First-principles data

dangling bond on a Si atom back-bonded to three Si, near the interface between SiO₂ and Si-strained Si₀.₇₅Ge₀.₂₅(001), 0.8 Å into the Si0.75Ge0.25 from interface 2, total charge 0, reaction: Si• + H2 → Si-H + H by r2SCAN + harmonic transition-state theory (remark: one path at one site in one model; the released atom ends up bonded, not free; an end point may not be fully relaxed; only H's modes are counted; no tunnelling; the same calculation in HSE06 missed its lab check) => kinetic isotope effect on the forward rate, hydrogen over deuterium (at 125 °C) 4.2, kinetic isotope effect on the forward rate, hydrogen over deuterium (at 400 °C) 2.7